{"formula": "Ba₂CeMnS₅", "sg": "Cmc2₁, #36", "xc": "r²SCAN+rVV10", "V/N [Å³ per atom]": 26.3}
{"formula": "CsK2Cu3As2", "sg": "R-3m", "xc": "r²SCAN+rVV10", "V/N [Å³ per atom]": 25.3}
{"formula": "Fe2(SO4)3", "sg": "R-3", "observed": "Fe2(SO4)3 (monoclinic, P21/c): ordered moment 4.52 μB (for Fe, neutron diffraction)", "xc": "hybrid DFT (HSE06)", "max. abs. magnetic moment per Fe atom (within atomic spheres) [μ_B]": 4.12}
{"formula": "V₂CrAs₄", "sg": "C2/m, #12", "xc": "DFT (r2SCAN)", "average Bader charge of V [e]": 1.16, "average Bader charge of Cr [e]": 0.94, "average Bader charge of As [e]": -0.82}